Calculated properties

crystal	system	functional	remark	electron effective mass [mₑ]
K2NiF4-type Sr2MnO4	shear strain of +3.38% between the [100] and [001] directions	DFT (LDA)	doubtful	0.39